r²SCAN with HSE06's shift gives In<sub>2</sub>O<sub>3</sub>-ZnO-SnO<sub>2</sub>-WO<sub>3</sub> glass (molar ratio 50.4:22.6:13.5:13.5) (remark: a learned potential made the glass) a computed Tauc gap of 2.64 eV and a refractive index at 633 nm of 2.104. r²SCAN with HSE06's shift predicts that Se<sub>91</sub>Si<sub>9</sub> glass (remark: a learned potential made the glass; this method failed a lab check: Tauc gap, between like materials) has a computed Tauc gap of 1.42 eV.